Simulation summary

With SevenNet-0 (machine-learned potential), we obtain for a (11-20) slab of LaLi3CSe (P3m1) (8.1 Å film) a surface energy per unit area of 0.33 J/m².

With PET-OMat-S (machine-learned potential), we obtain for a (001) slab of NaCl-type CdS (10.8 Å film) a surface energy per unit area of 0.27 J/m².

With MACE-MPA-0+D3(BJ) (machine-learned potential), we obtain for the (0001) surface of hexagonal La2O3 (P-3m1) (12.1 Å film) a surface energy per unit area of 0.97 J/m².

Calculations on a (10-10) slab of MgTe (P6_3mc) (3.9 Å film) with PET-OMat-S (machine-learned potential) yield a surface energy per unit area of 0.26 J/m².

With SevenNet-0 (machine-learned potential), we obtain for a (100) slab of ordered W0.5Mo0.5 (Cmmm) (11.1 Å film) a surface energy per unit area of 4.25 J/m².

Calculations on the (100) surface of TiAu3 (I4/mmm) (4.3 Å film) with EAM (force field) yield a surface energy per unit area of 1.09 J/m².

With PBEsol, we obtain for the (110) surface of LaO (Fm-3m) (7.2 Å film) a surface energy per unit area of 1.48 J/m².

Calculations on a (0001) slab of α-quartz BeF2 (P3_121) (8.7 Å film) with PW91 (remark: doubtful: it includes the strain energy of another functional's geometry) yield a surface energy per unit area of 0.83 J/m².

With PBE, we obtain for a (001) slab of orthorhombic NiGe (11.5 Å film) (remark: doubtful: it includes the strain energy of another functional's geometry) a surface energy per unit area of 1.42 J/m².

Calculations on a (110) slab of W6C5 (C2/m) (13.1 Å film) with MACE-MPA-0 (machine-learned potential) yield a surface energy per unit area of 2.53 J/m².

With LDA, we obtain for a (11-20) slab of Al2GaPAs2 (P3m1) (4.0 Å film) (remark: doubtful: it includes the strain energy of another functional's geometry) a surface energy per unit area of 0.79 J/m².

With RPBE, we obtain for a (111) slab of face-centered cubic Co (14.2 Å film) a surface energy per unit area of 1.90 J/m². As measured, Co (Fm-3m) has a mean surface energy of 2.282 J/m² (high temperature, near melting point).

With PBEsol, we obtain for a (110) slab of CuAuTi2 (P4mm) (9.0 Å film) a surface energy per unit area of 1.85 J/m².

With SevenNet-l3i5 (machine-learned potential), we obtain for a (10-10) slab of In6As3SbP2 (P31m) (6.4 Å film) a surface energy per unit area of 0.48 J/m².

Calculations on a (11-20) slab of B2NP (R3m) (5.8 Å film) with PBE yield a surface energy per unit area of -0.12 J/m².

Calculations on the (010) surface of NaSc2AgO4 (C2/m) (4.8 Å film) with PBEsol yield a surface energy per unit area of 1.42 J/m².

With LDA, we obtain for the (110) surface of CuInTe2 (I-42d) (4.4 Å film) a surface energy per unit area of 0.46 J/m².

With Stillinger-Weber (force field), we obtain for a (11-20) slab of ordered Hg0.5Cd0.5Se (P3m1) (8.8 Å film) a surface energy per unit area of 0.66 J/m².

Calculations on a (010) slab of CsGeBr2Cl (Cm) (12.0 Å film) with r2SCAN yield a surface energy per unit area of 0.09 J/m².

Calculations on the (11-20) surface of HgZnSeTe (P3m1) (8.6 Å film) with r2SCAN yield a surface energy per unit area of 0.20 J/m².

Calculations on the (001) surface of WTiO4 (P21/c) (7.4 Å film) with PET-OMat-S (machine-learned potential) yield a surface energy per unit area of 1.29 J/m².

With PET-OMat-S (machine-learned potential), we obtain for a (001) slab of ordered CoGe0.5Si0.5 (P2_1) (13.7 Å film) a surface energy per unit area of 1.73 J/m².

With revPBE, we obtain for a (110) slab of ordered PtGe0.5Si0.5 (Pmc2_1) (9.3 Å film) (remark: doubtful: it includes the strain energy of another functional's geometry) a surface energy per unit area of 0.84 J/m².

With MACE-MPA-0 (machine-learned potential), we obtain for a (0001) slab of ordered W0.25Mo0.75 (R-3m) (5.5 Å film) a surface energy per unit area of 3.36 J/m².

Calculations on the (0001) surface of ilmenite-type LiNbO3 (R-3) (18.9 Å film) with PBEsol yield a surface energy per unit area of 0.28 J/m².

Calculations on a (110) slab of CsCl-type AlRh (4.2 Å film) with PBEsol (remark: doubtful: it includes the strain energy of another functional's geometry) yield a surface energy per unit area of 2.38 J/m².

Calculations on a (001) slab of CrB-type YGe (Cmcm) (11.9 Å film) with PET-MAD-S 1.6 (machine-learned potential) yield a surface energy per unit area of 1.15 J/m².

Calculations on the (11-20) surface of Cs2PtC2 (P-3m1) (11.5 Å film) with LDA (remark: doubtful: it includes the strain energy of another functional's geometry) yield a surface energy per unit area of 0.32 J/m².

With PET-MAD-S 1.6+D3(BJ) (machine-learned potential), we obtain for the (11-20) surface of CsRbSnF6 (P3m1) (9.3 Å film) a surface energy per unit area of 0.45 J/m².

With PET-OMAD-S (machine-learned potential), we obtain for the (100) surface of TiVW2N2 (Imm2) (6.3 Å film) a surface energy per unit area of 1.90 J/m².

Calculations on a (010) slab of ordered Ta0.5Nb0.5P (Pc) (14.1 Å film) with r2SCAN (remark: doubtful: it includes the strain energy of another functional's geometry) yield a surface energy per unit area of 2.40 J/m².

Calculations on a (010) slab of Pd2Ir (Cmmm) (17.4 Å film) with PET-OMat-S (machine-learned potential) yield a surface energy per unit area of 2.31 J/m².